With GGA-PBEsol, we obtain for a neutral V_Co center (8-fold site) in Co4 Ga3 Mn1 (R-3m) (simulation box of 32 atoms) (remark: doubtful) a total spin magnetic moment of the cell of 17.7 μ_B.
With r²SCAN, we obtain for Zr substituting for Cu in chalcopyrite CuInS2 (I-42d) (1 in 8) (remark: doubtful: the moment doesn't fit the electron count, so bands are partly filled on this k-mesh) a total spin magnetic moment of the cell of 2.021 μ_B and a highest spin magnetic moment among all atomic sites of 0.875 μ_B.
With GGA-PBEsol, we obtain for an I_Se center (site 1 of 3) in Cs2 Ge1 Se3 (C2/m) (1 out of 18) a total spin magnetic moment of the cell of 0.997 μ_B and a highest spin magnetic moment among all atomic sites of 0.110 μ_B.
Calculations on an As_C center (site 2 of 2) in K2HN3C3O3 (Cmcm) (1 out of 6) with mBJ yield a total spin magnetic moment of the cell of 1 μ_B and a highest spin magnetic moment among all atomic sites of 0.247 μ_B.
Calculations on a neutral V_Zn center (site 1 of 3) in ordered Cd0.5Zn0.5Se (C2) (simulation box of 36 atoms) with r²SCAN (remark: doubtful: the moment doesn't fit the electron count, so bands are partly filled on this k-mesh) yield a total spin magnetic moment of the cell of 1.001 μ_B and a highest spin magnetic moment among all atomic sites of 0.179 μ_B.
With rVV10, we obtain for a Ge_O center (2-fold site) in copper metasilicate (CuSiO3) (Pmma) (1 out of 24) (remark: not the ground state; doubtful: the moment doesn't fit the electron count, so bands are partly filled on this k-mesh) a total spin magnetic moment of the cell of 7.318 μ_B and a highest spin magnetic moment among all atomic sites of 0.647 μ_B.
With optB86b-vdW, we obtain for a Re_Si center in β-cristobalite silica (I-42d) (1 out of 16) a total spin magnetic moment of the cell of 1 μ_B and a highest spin magnetic moment among all atomic sites of 0.779 μ_B.
With r²SCAN, we obtain for a neutral Zr interstitial in Ba3ZrTi2O9 (Amm2) (30-atom cell) (remark: doubtful: the moment doesn't fit the electron count, so bands are partly filled on this k-mesh) a total spin magnetic moment of the cell of 1.877 μ_B and a highest spin magnetic moment among all atomic sites of 0.418 μ_B.
With mTASK, we obtain for a Se_Cl center in cesium sodium iron chloride (Cs2NaFeCl6) (I4/mmm) (1 out of 18) a total spin magnetic moment of the cell of 14 μ_B and a highest spin magnetic moment among all atomic sites of 4.203 μ_B.
With OFR2, we obtain for Hf substituting for Nb in LaNbO4 (I41/a) (1 in 8) a total spin magnetic moment of the cell of 1 μ_B and a highest spin magnetic moment among all atomic sites of 0.098 μ_B.
With r²SCAN, we obtain for a Ga_Fe center in Fe1 La2 Li1 O6 (R-3) (1 out of 4) (remark: not the ground state) a total spin magnetic moment of the cell of 7 μ_B and a highest spin magnetic moment among all atomic sites of 2.483 μ_B.
Calculations on a neutral V_P center in As1 B1 Ga1 P1 (R3m) (-1.2% biaxial strain in the (0001) plane of the ordered structure, 28-atom supercell) with GGA-PBEsol yield a total spin magnetic moment of the cell of 0.925 μ_B and a highest spin magnetic moment among all atomic sites of 0.239 μ_B.
With r²SCAN+D3(BJ)-ATM, we obtain for a neutral H_i center in F6 Na1 Sr1 V1 (P312) (simulation box of 27 atoms) a total spin magnetic moment of the cell of 7 μ_B and a highest spin magnetic moment among all atomic sites of 2.168 μ_B.
With BEEF-vdW, we obtain for an Au_Co center in Ag1 Cl6 Co1 Rb2 (Fm-3m) (1 out of 4) (remark: doubtful: the moment doesn't fit the electron count, so bands are partly filled on this k-mesh) a total spin magnetic moment of the cell of 6.251 μ_B and a highest spin magnetic moment among all atomic sites of 1.953 μ_B.
With WC, we obtain for a Ba_K center in Cl2 F1 Fe1 K1 (P4/mmm) (1 out of 6) (remark: doubtful) a total spin magnetic moment of the cell of 0.000 μ_B and a highest spin magnetic moment among all atomic sites of 3.428 μ_B.
With LDA, we obtain for a neutral As vacancy (site 1 of 2) in Ga6AlP5As2 (Cm) (42-atom cell) (remark: doubtful) a total spin magnetic moment of the cell of 0.040 μ_B and a highest spin magnetic moment among all atomic sites of 0.011 μ_B.
Calculations on an Ag_Zn center in N6 Zn1 (P1) (1 out of 4) with r²SCAN yield a total spin magnetic moment of the cell of 1 μ_B and a highest spin magnetic moment among all atomic sites of 0.310 μ_B.
With r²SCAN, we obtain for a P_S center (site 2 of 4) in Bi4 S7 Sn1 (P-3m1) (1 out of 21) a total spin magnetic moment of the cell of 1 μ_B and a highest spin magnetic moment among all atomic sites of 0.205 μ_B.
Calculations on a Na_Ge center in zinc metagermanate ilmenite (1 out of 8) with GGA-PBEsol yield a total spin magnetic moment of the cell of 3 μ_B and a highest spin magnetic moment among all atomic sites of 0.300 μ_B.
Calculations on Er substituting for Ti in geikielite (MgTiO3) (R-3) (1 in 8) with PBEsol+SOC (remark: doubtful) yield a total spin magnetic moment of the cell of 3.841 μ_B, a highest spin magnetic moment among all atomic sites of 2.943 μ_B and a magnitude of the largest atomic orbital magnetic moment of 2.889 μ_B.
Calculations on a Lu_Pt center in half-Heusler TiPtGe (F-43m) (with 12.5% lutetium) with HSE06 yield a total spin magnetic moment of the cell of 3 μ_B.
With r²SCAN, we obtain for a Mo_Ni center in barium nickelate (BaNiO3) (P6_3mc) (1 out of 6) a total spin magnetic moment of the cell of 2 μ_B and a highest spin magnetic moment among all atomic sites of 1.521 μ_B.
With EV93, we obtain for a Sb_Ti center (site 1 of 2) in Cu2 O8 Ti3 (C2/m) (1 out of 6) (remark: not the ground state) a total spin magnetic moment of the cell of 2.986 μ_B and a highest spin magnetic moment among all atomic sites of 0.518 μ_B.
Calculations on an As_S center in Ba1 Li2 S1 Se3 Si1 (Cm) (1 out of 8) with GGA-PBEsol yield a total spin magnetic moment of the cell of 1 μ_B and a highest spin magnetic moment among all atomic sites of 0.278 μ_B.
With GGA-PBEsol, we obtain for an Al_Ge center in F6 Ge1 K2 Mn1 (R-3) (1 out of 4) (remark: doubtful) a total spin magnetic moment of the cell of 19 μ_B.
Calculations on a Nb_Mg center (3-fold site) in hexagonal magnesium boron nitride (1 out of 24) with r²SCAN+rVV10 (remark: doubtful: the moment doesn't fit the electron count, so bands are partly filled on this k-mesh) yield a total spin magnetic moment of the cell of 2 μ_B and a highest spin magnetic moment among all atomic sites of 0.892 μ_B.
With GGA-PBEsol, we obtain for an Al_Zn center in Mn1 O6 Ti2 Zn1 (R3) (1 out of 4) a total spin magnetic moment of the cell of 19 μ_B and a highest spin magnetic moment among all atomic sites of 3.978 μ_B.
With GGA-PBEsol, we obtain for a neutral V_Br center (site 2 of 2) in Br3 Cl1 Pd1 Tl2 (Amm2) (simulation box of 28 atoms) a total spin magnetic moment of the cell of 1 μ_B and a highest spin magnetic moment among all atomic sites of 0.519 μ_B.
Calculations on a Ru_In center in cadmium indate (CdIn2O4) (I4_1/amd) (1 out of 8) with r²SCAN+rVV10 (remark: doubtful: the moment doesn't fit the electron count, so bands are partly filled on this k-mesh) yield a total spin magnetic moment of the cell of 1.111 μ_B and a highest spin magnetic moment among all atomic sites of 0.825 μ_B.
Calculations on Bi substituting for Ti (6-fold site) in LiScTi2O6 (R3) (1 in 8) with GGA-PBEsol yield a total spin magnetic moment of the cell of 1 μ_B and a highest spin magnetic moment among all atomic sites of 0.138 μ_B.
Calculations on a neutral V_I center in potassium dichloroiodate (KICl2) (C2/c) (simulation box of 32 atoms) with GGA-PBEsol (remark: doubtful: the moment doesn't fit the electron count, so bands are partly filled on this k-mesh) yield a total spin magnetic moment of the cell of 0.539 μ_B and a highest spin magnetic moment among all atomic sites of 0.120 μ_B.
Calculations on an As_O center in 2H-YCuO2 (1 out of 16) with GGA-PBEsol (remark: doubtful: the cell isn't fully relaxed) yield a total spin magnetic moment of the cell of 0.112 μ_B and a highest spin magnetic moment among all atomic sites of 0.026 μ_B.